First-principles data

At the HSE06 on r²SCAN geometries level, an O atom (bonded to 2 In and 2 Zn; 3.32 Å from the defect) at interstitial H (charge -1; as a hydroxyl; nearest metals In at 2.5 Å, In at 2.6 Å, Zn at 2.6 Å, Zn at 2.7 Å and In at 2.9 Å) in amorphous phase of In-Ga-Zn-O with 5:1:6 cation stoichiometry (remark: such values missed their lab check; a learned potential made the glass; it may ionize in a larger cell; metals trap two of the electrons, and in HSE06 such forms are almost never as stable as charge +1; includes a lasting rearrangement of the glass; the sign means little, as η is near 1) shows an electric quadrupole coupling constant C_Q of the O-17 nucleus of 2.80 MHz.

According to HSE06 on r²SCAN geometries, an O atom (bonded to 2 Ga and 1 Zn at 1.83 to 2.02 Å) in InGaZnO4 (amorphous, low density, 5.53 g/cm³) (defect-free quenched configuration #8) (remark: such values missed their lab check; a learned potential made the glass) has an electric quadrupole coupling constant C_Q of the O-17 nucleus of 4.86 MHz.

At the r²SCAN level, an O atom (bonded to 1 In, 1 Ga and 1 Zn; 3.61 Å from the defect) at an O vacancy (charge +2; the missing O was bonded to 3 In and 1 Zn; nearest metals In at 2.2 Å, In at 2.2 Å, In at 2.4 Å, Zn at 2.9 Å and In at 3.6 Å) in amorphous In-Ga-Zn oxide (In:Ga:Zn = 2:1:1) (remark: such values missed their lab check; a learned potential made the glass; includes a lasting rearrangement of the glass) shows an electric quadrupole coupling constant C_Q of the O-17 nucleus of 4.60 MHz and an asymmetry parameter η of the electric field gradient tensor of 0.55.

At the r²SCAN level, an O atom (bonded to 3 Ga; 3.47 Å from the defect) at interstitial H (charge +1; as a hydroxyl; nearest metals Ga at 2.4 Å, Ga at 2.5 Å, Ga at 2.7 Å, Ga at 3.1 Å and Ga at 3.3 Å) in Ga2O3 (amorphous) (remark: such values missed their lab check; a learned potential made the glass; includes a lasting rearrangement of the glass) shows an electric quadrupole coupling constant C_Q of the O-17 nucleus of 6.96 MHz and an asymmetry parameter η of the electric field gradient tensor of 0.25.